Formula & Case & Method & Remark & Result \\
\hline
bare silicon (001) wafer surface, 2×1 reconstructed & reaction AsH2C(CH3)3(g) → AsHC(CH3)3* + H* (dissociative adsorption; AsHC(CH3)3 goes to the Si atom and H to the Ge atom) at neighbouring atoms of two dimers in one row (bare Si and bare Ge), 2.36 nm² supercell & transition-state theory on HSE06-D3(BJ)//r2SCAN+rVV10 & r2SCAN+rVV10 missed its lab check on barriers; a state with two lone dangling bonds may have a lower, spin-polarized form & log10 of the rate constant of crossing the barrier in s⁻¹ (from the adsorbed state, 400 °C) 9.1; log10 of the rate constant of crossing the barrier in s⁻¹ (from the adsorbed state, 600 °C) 9.9; log10 of the rate constant of crossing the barrier in s⁻¹ (from the adsorbed state, 800 °C) 10.5; log10 of the rate constant of crossing the barrier in s⁻¹ (from the adsorbed state, 1000 °C) 10.9 \\
otherwise clean Si(001)-2×1, strained by +3.0% in its plane & reaction PH2* → PH* + H* (decomposition of an adsorbed fragment; the group's H moves to a surface Si atom that is two bonds from its site, and its P atom bonds to a surface Si atom that is two bonds from its site) at the two atoms of one dimer (Si-PH2 and Si-H), 2.51 nm² cell & transition-state theory on r2SCAN+rVV10 & this method missed its lab check on barriers; a bare dimer is flat rather than buckled in some state; a spin crossing wasn't calculated; on this stretched face a flat dimer may be lower & log10 of the rate constant of crossing the barrier in s⁻¹ (from the start of the path, 400 °C) 6.8; log10 of the rate constant of crossing the barrier in s⁻¹ (from the start of the path, 600 °C) 8.1; log10 of the rate constant of crossing the barrier in s⁻¹ (from the start of the path, 800 °C) 8.9; log10 of the rate constant of crossing the barrier in s⁻¹ (from the start of the path, 1000 °C) 9.4 \\
amorphous SiO2 with 4.1 OH per nm² & etch step (*O)2SiF2 + HF(g) + MeOH(g) → (*O)SiF3 + *OH + CH3OH(g) (HF breaking the Si-O back bond, with MeOH as the proton's relay; once the site has reacted with 1 HF), at the Si that starts bonded to F at 1.57, F at 1.58, O at 1.60 and O at 1.61 Å, whose 1.61 Å bond breaks, 1.45 nm² cell & transition-state theory on HSE06-D3(BJ)//r2SCAN+rVV10 with a ωB97M-V cluster correction & r2SCAN+rVV10 missed its lab check on barriers; a higher saddle may lie on the way; one patch of a glass that a learned potential made; one site of one small amorphous model; the products lie above the transition state; the surface is metastable, as it has a lower form & log10 of the rate constant of crossing the barrier in s⁻¹ (from the adsorbed state, 25 °C) 2.3; log10 of the rate constant of crossing the barrier in s⁻¹ (from the adsorbed state, 250 °C) 6.3; log10 of the rate constant of crossing the barrier in s⁻¹ (from the adsorbed state, 600 °C) 8.4 \\